Q: What does PBE give for the (001) surface plane of Cu$_{2}$NiSn [Cmcm] (6.5-Å-thick slab) (remark: doubtful)?
A: The electronic density of states near the Fermi level (within about 0.2 eV) is 0.604 states/eV per atom.

Q: What does PBEsol give for N substituting for C (next to 6 Ta) in HfTa4C5 [C2/m] (1 in 15)?
A: The substitution energy is -0.9 eV.

Task: estimate the LDA result for the (110) surface plane of beta-SiC (hydrogen-terminated film, 15.5 Å thick).
Answer: electron affinity 3.6 eV

Task: estimate the AM05 result for the (001) surface of α-Sr2VO4 [I4/mmm] (18.8 Å film).
Answer: work function Φ 1.2 eV

Q: What does PET-OMAD-S (machine-learned potential) give for the (100) surface plane of LuRu$_{2}$Si$_{2}$ [I4/mmm] (6.2-Å-thick slab)?
A: The specific surface energy is 2.3 J/m^2.

Q: What does LDA give for a sheet of VS2 [R-3m] (1 layer)?
A: The work function Φ is 5.7 eV.

Q: What does PBEsol give for a Zn$_\text{Al}$ center in ordered AlSb$_{0.75}$As$_{0.25}$ [P$\bar{4}$3m] (substituted fraction x = 1/16)?
A: The calculated max. energy gap near E$_{F}$ is 0.671 eV and the calculated occupied-unoccupied gap is 0.000 eV.

Q: What does PBE+D3(BJ) give for a Te$_\text{Se}$ center in TiSnS$_{3}$Se [P3m1] (substituted fraction x = 1/4)?
A: The cell length a is 3.565 Å, the c is 11.68 Å, the avg. dopant–NN distance (3 neighbors) is 2.803 Å and the per-atom volume change ΔV/V$_{0}$ is 1.708 %.

Task: estimate the PET-OMat-S (machine-learned potential) result for the (010) surface of InGa2PSb2 [Imm2] (4.3 Å film).
Answer: specific surface energy 0.4 J/m^2

Task: estimate the PBE result for a V$_\text{Nb}^{0}$ center (next to 2 Nb, 8 Si and 2 Ti) in Nb$_{3}$Ti$_{5}$Si$_{8}$ [Cmmm] (32-atom supercell, elemental reference states).
Answer: energy of formation 1.7 eV

Task: estimate the PBEsol result for the (11$\bar{2}$0) surface plane of In$_{2}$NSb [R3m] (5.8-Å-thick slab).
Answer: work function Φ 4.5 eV

Q: What does LDA give for the (110) surface of LiPd2Cu [Fm-3m] (10.6 Å film) (remark: doubtful: it includes the strain energy of another functional's geometry)?
A: The specific surface energy is 1.6 J/m^2.

Q: What does PBE+rVV10L give for a (10$\bar{1}$0) surface slab of InSc$_{2}$N$_{3}$ (~11 Å slab cut parallel to the {211} planes of the cubic parent structure)?
A: The electron affinity is 3.6 eV.

Task: estimate the r2SCAN result for a Br$_\text{i}^{0}$ center in BeBr$_{2}$ [P3$_{1}$21] (27-atom host supercell, Be-rich regime) (remark: doubtful: it includes the strain energy of another functional's geometry).
Answer: energy of formation 3.0 eV

Q: What does PBEsol give for a V$_\text{O}^{0}$ center in Sr$_{2}$TiNbO$_{6}$ [Fm$\bar{3}$m] (calculated in a cell of 30 atoms)?
A: The mean outward relaxation of the nearest neighbours around the defect is 0.003 Å and the largest atomic shift in the host crystal is 0.089 Å.

Task: estimate the HSE06@PBE result for matlockite-type BaHCl.
Answer: calculated E$_{g}$^dir 4.319 eV